Computed values

- VMoGe4 in Pmc21: LDA+SOC density of states within about 0.4 eV of the Fermi energy 0.456 states/eV per atom
- monoclinic Ru₃RhCo₂Al₆ in Cm, biaxial ε_∥ = -3.6%, (001) plane: PBEsol (remark: doubtful) density of states within about 0.4 eV of the Fermi energy 0.445 states/eV per atom
- hexagonal ordered Ta₀.₅Nb₀.₅C in P6̄, +0.75% [0001] uniaxial strain: PBE density of states within about 0.4 eV of the Fermi energy 0.571 states/eV per atom, strain energy 0.464 meV atom⁻¹, applied uniaxial stress (σ > 0 for tension) 2.554 GPa
- trigonal Al₂InGa₃N₃As₃ in P31m: r2SCAN density of states within about 0.4 eV of the Fermi energy 0.161 states/eV per atom
- Nb2W2S7Se in P3m1, -3% uniaxial strain along [1-100]: PBE+D3(BJ) density of states within about 0.4 eV of the Fermi energy 0.367 states/eV per atom, strain energy 10.14 meV atom⁻¹, applied uniaxial stress (σ > 0 for tension) -5.827 GPa
- trigonal Zr₂Ta₂TiSe₁₀ in P3m1: vdW-DF-cx density of states within about 0.4 eV of the Fermi energy 0.378 states/eV per atom
- antiperovskite Mn₃PdN in Pm3̄m, spin-polarized, FM: PBE density of states within about 0.4 eV of the Fermi energy 0.818 states/eV per atom, spin polarisation in the vicinity of the Fermi level 12.94 %, maximum spin magnetic moment on a single atom 2.949 Bohr magnetons
- rhombohedral PbCdTe₂ in R3̄m: PBE density of states within about 0.4 eV of the Fermi energy 0.147 states/eV per atom
- orthorhombic VPt₂Si₃ in Pmc2₁: WC density of states within about 0.4 eV of the Fermi energy 0.354 states/eV per atom
- monoclinic Cd₈S₂Se₅Te in Pm: PBE density of states within about 0.4 eV of the Fermi energy 0.139 states/eV per atom
- tetragonal LaB₁₂Ge in P4/mmm: PBEsol density of states within about 0.4 eV of the Fermi energy 0.131 states/eV per atom
- orthorhombic WSnSe₄ in Pmn2₁: rev-vdW-DF2 density of states within about 0.4 eV of the Fermi energy 0.411 states/eV per atom
- orthorhombic Pb₃HfNb₂O₉ in Cmmm, biaxial ε_∥ = -1%, (001) plane: PBEsol density of states within about 0.4 eV of the Fermi energy 0.305 states/eV per atom, strain energy 3.603 meV atom⁻¹, average in-plane stress (tensile positive) -4.159 GPa
- trigonal W₂Re₂S₃Se₅ in P3m1: PBE+D3(BJ) density of states within about 0.4 eV of the Fermi energy 0.431 states/eV per atom
- AuCu5Sn6 in C2/m, +0.5% uniaxial strain along [100]: PBE density of states within about 0.4 eV of the Fermi energy 0.358 states/eV per atom, strain energy 0.117 meV atom⁻¹, applied uniaxial stress (σ > 0 for tension) 0.344 GPa
- monoclinic Ba₃SrCo₄O₁₂ in Pm, magnetic moments reversed on every other (001) plane: AM05+U density of states within about 0.4 eV of the Fermi energy 0.315 states/eV per atom, maximum spin magnetic moment on a single atom 1.030 Bohr magnetons